Calculated properties

* Ti2LaBaN5 in P4/mmm, no. 123, under uniaxial strain of +1.5% in the [001] direction: DFT (r2SCAN) lattice constant a 3.963 Å, lattice constant c 8.262 Å, density 5.656 g/cm³, mean distance to the nearest neighbour 2.150 Å, shortest distance from N to its first shell of neighbours 1.918 Å, longest distance from N to its first shell of neighbours 2.046 Å
* Sn4Cu2La3 in C2/m, no. 12, +2% (100) biaxial strain: DFT (r2SCAN) lattice constant a 11.77 Å, lattice constant b 4.668 Å, lattice constant c 9.185 Å, density 6.861 g/cm³, mean distance to the nearest neighbour 2.806 Å, shortest distance from La to its first shell of neighbours 3.253 Å